crystal	symmetry	method	result
Zr5O2	C2/c	r2SCAN	density of states at the Fermi level 0.34 per eV per atom
CoNa5H8	Cmmm	r2SCAN + spin-orbit coupling	spin splitting of the valence band 0.00 meV; valence-band spin-splitting constant 0.00 eV Å; energy separation of the spin-split conduction bands 0.00 meV; linear spin-splitting coefficient of the conduction band 0.00 eV Å
Y5Pd2Sn	I4/mcm	r2SCAN	dNN(Pd–Pd) 2.98 Å; shortest Y–Pd bond length 2.99 Å; shortest Y–Sn bond length 3.29 Å
W3ThK2O12	R-3m	r2SCAN shifted to the HSE06 gap	ordinary-ray index of refraction at a wavelength of 589 nm 2.14; RI at 589 nm (along c) 2.18
MnWO4 (manganese tungsten oxide)	C2/c	r2SCAN+U+rVV10	mean Mn Bader volume 9.9 Å3; mean W Bader volume 9.0 Å3; mean O Bader volume 12.4 Å3
W2Mn2Fe2GaAl	P-4m2	r2SCAN	mean W Bader volume 17.3 Å3; mean Mn Bader volume 12.4 Å3; mean Fe Bader volume 12.8 Å3; mean Ga Bader volume 13.1 Å3; mean Al Bader volume 7.7 Å3
Np3HgRb2S8	R3m	r2SCAN+rVV10 shifted to the HSE06 gap	refractive index n (λ → ∞) 2.19; high-frequency dielectric constant 4.80; refractive index n (λ = 589 nm) 2.37; long-wavelength birefringence 0.309; double refraction for 589 nm light 0.447; lowest photon energy with direct absorption coefficient α_dir ≥ 1 μm⁻¹ 2.44 eV
AgCuFeO4	C2/m	HSE06	maximum absolute site-projected moment within Fe spheres 3.38 μ_B